When a surface Mo atom (bonded to 10 Mo, and to Si of the adsorbate; 0.1 Å below the adsorbate-free surface's top heavy atom) beside reacted Si2Cl6 (split into 2 × ClSi (on Mo) and 4 × Cl (on Mo)) on bare Mo(110) (coverage 0.89 per nm²) is calculated with r2SCAN on r2SCAN+rVV10 geometries (remark: other products may be lower), the atoms-in-molecules (AIM) charge on Mo in the ground state is 0.04 e and the Bader charge of Mo with the core hole (hole charge included) is -0.45 e.
When (0001) cleavage through a layer of substitutional Mo on Co sites in Co (P6_3/mmc) (4.78 Mo per nm² or 1 per 4 primitive cells of the plane, neutral cell, cut between atomic planes 1.98 Å apart, with Mo on the relaxed surface after cleaving) is calculated with GGA-PBEsol, the net Bader charge of molybdenum is 0.48 e, the closest Mo-Co contact is 2.459 Å, the height h_Mo above the highest host surface atom is 0.08 Å and the Mo site moment, m(Mo) is 0.44 μB.
We ran r²SCAN on molybdenum on the ruthenium sublattice at the γus configuration for (0001) slip by 1/3[1-100] in Ru (P6_3/mmc) and found that its molybdenum Bader net charge at the nearest site to the fault plane is 0.82 e, its nearest-neighbour distance of Mo at the site closest to the fault plane is 2.658 Å, its Bader charge of Mo far from the fault is 0.85 e, its shortest bond length of Mo in the bulk-like region away from the fault is 2.645 Å and its relaxation volume far from the fault is 1.9 Å3.
We ran r²SCAN on an excess Mo atom in non-crystalline W50Si20N30 (relaxed from the largest voids, mean over sites) (remark: a learned potential made the glass) and found that its QTAIM charge of Mo at the equilibrium position is 0.70 e, its Bader volume of Mo at its equilibrium site is 13.3 Å3, its μ(Mo) at the equilibrium site is 0.0 μB and its distance from Mo to its nearest neighbor at rest is 2.05 Å.